r²SCAN+rVV10 gives PdCoO2(01-12) on AgAlO2(10-10) (remark: this method failed a lab check: work of separation) an interface separation energy of 1.59 J m-2.